In5Ta6 (#194), substitutional Pb on the In site (next to 9 Ta), 1 in 20 by PET-OMAD-S (machine-learned potential) -> substitution energy 0.91 eV
AlB2Cr2 (#65), substitutional Ga on the Al site, under +1% of biaxial strain in the (100) plane (on the ordered crystal's own axes), 1 in 5 by r2SCAN (remark: doubtful: it includes the strain energy of another functional's geometry) -> substitution energy 0.82 eV